Simulation summary

Calculations on the InGaPAs(112̄0) surface (R3m) (8.3 Å film) with GGA-PBE yield a computed E_g^dir of 1.199 eV.